DFT results

formula	symmetry	functional	elastic stiffness c44 [GPa]	ν (Hill average)	polycrystalline P-wave velocity [km s⁻¹]	polycrystalline shear wave velocity [km s⁻¹]	Debye temperature from elastic wave velocities [K]
trigonal AgScSe2	No. 164	PET-MAD-S 1.6+D3(BJ) (machine-learned potential)	16.06	0.344	4.147	2.025	243.7